## Mg₂CdCuS₄ (space group R3m, rhombohedral)
DFT-r2SCAN results
density: 4.176 g/cm³
mean distance to the nearest neighbour: 2.572 Å
lattice constant a: 3.666 Å
lattice constant c: 36.16 Å
mean distance from the Cu site to its 6 nearest neighbours: 2.505 Å